{"compound": "tantalum disilicide", "space_group": "P6₂22", "system": "migration of the osmium interstitial", "method": "DFT-r2SCAN", "Q_B(Os, TS) from Bader charge analysis [e]": -1.93, "magnetic moment of Os at the transition state [Bohr magnetons]": 0, "saddle-point relaxation volume [Å³]": 21.6, "shortest Os-Si interatomic distance at the saddle point [angstrom]": 2.21, "shortest Os-Ta interatomic distance at the saddle point [angstrom]": 2.51}
{"compound": "nickel monosilicide", "space_group": "Pnma", "system": "vacancy-assisted osmium migration, replacing nickel, paired with a nickel vacancy, b the shortest and c the longest axis", "method": "DFT-r2SCAN", "Bader charge of Os in the lowest-energy configuration [e]": -1.65, "μ(Os) in the lowest-energy state [Bohr magnetons]": 0, "ΔV_rel (ground state) [Å³]": 1.8, "minimum Os-Si distance in the ground state [angstrom]": 2.33, "minimum Os-Ni distance in the ground state [angstrom]": 2.67}